Simulation summary

crystal  symmetry  case  functional  result  experiment
V₇Mo  R-3m  -  r²SCAN  atomic volume 13.6 Å³ per atom  -
rhombohedral LaCuO₃  -  -  r2SCAN+U  calculated band gap E_g 0.69 eV  -
ScZr₄N  C2/c  -  r²SCAN  electrical resistivity due to phonon scattering at 300 K in the direction of highest conductivity (r²SCAN plus any spin-orbit coupling correction) 113.13 μΩ-cm  -
AgInSnS₄  P4₁22  carriers: both  HSE  minimum same-k energy spacing between the topmost valence band and the next near the valence band maximum in HSE06 0.00 eV  -
Al₃BC₃  P6₃/mmc  -  HSE  calculated smallest valence-to-conduction band separation at the same k-point 3.23 eV; ρ 2.67 g/cm^3; signed distance to the hull of all other phases (positive above) 6 meV atom⁻¹  Al3BC3 (phase not stated): density 2.58 g/cm³ (ceramic)
wollastonite-type CaGeO₃  -  -  r²SCAN  κ_L along a at 300 K (BTE, r2SCAN) 2.92 W/m·K; component of the lattice thermal conductivity tensor along b at 300 K (DFT-r2SCAN, BTE) 2.91 W/m·K; c-axis lattice thermal conductivity at 300 K from the Boltzmann transport equation with r2SCAN 2.42 W/m·K; cutoff MFP giving half of the total lattice thermal conductivity at 300 K by the BTE with the r2SCAN meta-GGA 47.1 nm; Tr(κ_L)/3 of the isotopically pure material at 300 K (BTE, r2SCAN functional) 2.77 W/m·K; proportion of heat-carrying phonon scattering due to four-phonon interactions in an r2SCAN BTE calculation at 300 K 15.7 %  -
Zr₃SnO₈  P-43m  -  an optimally tuned hybrid with spin-orbit coupling  calculated band gap E_g 6.19 eV  -
Ti₆SnSb  Pm-3  wavelength: 633, thickness: 10  GGA-PBEsol  mean absorption cross section per unit volume of a small sphere in water at wavelengths from 400 to 700 nm 16.9 μm² per μm³; mean absorption cross section per unit volume of a small sphere in water at wavelengths from 700 to 1350 nm 5.1 μm² per μm³; imaginary part of the interband dielectric function averaged over 800–2500 nm 39.9  -